Calculated properties

[transition-state theory on rev-vdW-DF2//r²SCAN+rVV10 (no better than guessing on published processes)] bare NiSi(010), in the setting Pnma, whose b is the shortest axis versus amorphous SiO2 with 4.1 OH per nm², initial uptake of HfCl4 after the inhibitor butanethiol (100 Pa; a full layer wherever it stays), under 10 Pa of precursor (remark: this method missed its lab check on sticking probabilities; first steps on ideal surfaces, not a film's selectivity; one patch of a glass that a learned potential made; the limits are for a further step that takes 1 s or no time; the slab has a lower form; this approach missed its lab check on selectivity; uptake on NiSi(010) may be too low): lower bound on log₁₀(r_NiSi(010)/r_SiO2) at 150 °C = -10.8, lower bound on log₁₀(r_NiSi(010)/r_SiO2) at 250 °C = -11.6, lower bound on log₁₀(r_NiSi(010)/r_SiO2) at 350 °C = -11.8, upper bound on log10(r_NiSi(010)/r_SiO2) at 150 °C = -8.3, upper bound on log10(r_NiSi(010)/r_SiO2) at 250 °C = -7.3, upper bound on log10(r_NiSi(010)/r_SiO2) at 350 °C = -6.2